GGA-PBE gives NaCl-type LaAs (under biaxial strain of +1.5% in the (001) plane) a lowest zone-centre optic mode frequency (negative when imaginary) of 104.5 cm^-1.

MACE-MPA-0 (machine-learned potential) gives an ultrathin sheet of Pd5AlI2 (uniaxially strained in-plane by +1.5%, normal to a shortest lattice vector) a lowest zone-centre optic mode frequency (negative when imaginary) of 54.74 cm^-1.